First-principles data

Formula & Space group & Theory & Result \\
\hline
Ba$_{2}$Y$_{2}$O$_{5}$ & C2/m, No. 12 & r²SCAN & rms displacement at 298 K (O, a) 0.089 Å; rms displacement at 298 K (O, b) 0.093 Å; rms displacement at 298 K (O, c) 0.090 Å \\
Rb3NaTh2S6 & C2/m & r²SCAN+rVV10 & rms displacement at 298 K (Rb, a) 0.142 Å; rms displacement at 298 K (Rb, b) 0.138 Å; rms displacement at 298 K (Rb, c) 0.121 Å; rms displacement at 298 K (Na, a) 0.141 Å; rms displacement at 298 K (Na, b) 0.144 Å; rms displacement at 298 K (Na, c) 0.155 Å \\
CaY$_{4}$Si$_{3}$O$_{13}$ & P6$_{3}$, No. 173 & r²SCAN & rms displacement at 298 K (O, c) 0.092 Å; rms displacement at 298 K (O, perpendicular to c) 0.094 Å \\
Pt2CdZn & P4/mmm & r²SCAN & rms displacement at 298 K (Pt, c) 0.078 Å; rms displacement at 298 K (Pt, perpendicular to c) 0.075 Å; rms displacement at 298 K (Cd, c) 0.081 Å; rms displacement at 298 K (Cd, perpendicular to c) 0.078 Å; rms displacement at 298 K (Zn, c) 0.081 Å; rms displacement at 298 K (Zn, perpendicular to c) 0.080 Å \\